| Compound | Space group | System | Method | Vacuum work function [eV] |
|---|---|---|---|---|
| Ca2NiO4(101) surface | #139 | outermost layer O, subsurface Ca | DFT (r2SCAN) | 5.5 |
| Ni2RhS4(101) surface | #74 | outermost layer half a layer of Ni, subsurface Ni and 3 S | DFT (r2SCAN) | 5.0 |
| Ba4Nb3O12 | P63mc | (0001) surface, ending in Ba over 3 O | DFT (r2SCAN) | 5.2 |
| Ba3Fe2PtO9(001) surface | #12 | outermost layer Ba3O3, subsurface Fe2PtO6 | DFT (r2SCAN) | 2.5 |